r²SCAN run on AgCu3 (space group Imma) finished: volume = 12.9 Å³/atom
r²SCAN run on Ag4CaMg2Sr (space group No. 25) finished: density = 5.160 g/cm³, mean distance to the nearest neighbour = 2.906 Å, lattice constant a = 4.753 Å, lattice constant b = 7.129 Å, lattice constant c = 5.772 Å, mean distance from Ag to its 6 nearest neighbours = 2.897 Å
PBEsol+DMFT run on Co2RuSc3Sn3 (space group No. 189) finished: largest lasting moment of a d shell in the paramagnet = 0.380 μB, largest instantaneous moment of a d shell = 1.458 μB
HSE run on alpha-PbO2-type germania, Pb-for-Ge substitution, sublattice concentration 1/8 finished: computed widest gap near the Fermi level = 3.280 eV, computed gap between filled and empty levels = 3.280 eV; vs measured: undoped GeO2 (rutile, P42/mnm): band gap 4.68 eV
DFT-LDA run on Al7F2Ga7O12 (space group No. 148), long dopant–dopant distance finished: density of states within about 0.4 eV of the Fermi level = 0.097 states/eV per atom
HSE run on ZrRuSb (space group F-43m), Ge substituting for Sb, 1 in 8 finished: density of states within about 0.4 eV of the Fermi level = 0.954 states/eV per atom
WC run on PbSn3Te4 (space group No. 65) finished: bulk modulus = 50 GPa
r²SCAN+rVV10 run on Ge2O3 (space group No. 148) finished: volume = 13.2 Å³/atom
PBEsol+SOC run on La2O9SiTi2 (space group No. 12), vanadium-for-Ti substitution (site 1 of 2), sublattice concentration 1/4 finished: largest spin moment on one atom = 0.848 μB, largest orbital moment on one atom, in size = 0.044 μB
r²SCAN+SOC run on Ba2InPt4Sn (space group No. 164), neutral Sn-on-Pt antisite (next to 3 Pt and 3 Sn), 32-atom host supercell, chemical potentials taken from the elemental phases (remark: doubtful: it includes the strain energy of another functional's geometry) finished: defect formation energy = 0.62 eV
r²SCAN run on Br2F3Tl5 (space group No. 12) finished: volume = 28.7 Å³/atom
r²SCAN+D3(BJ) run on Al2As5B4P (space group No. 8), neutral vacant Al site (next to 2 As and 2 P), 36-atom host supercell, chemical potentials taken from the elemental phases finished: defect formation energy = 1.51 eV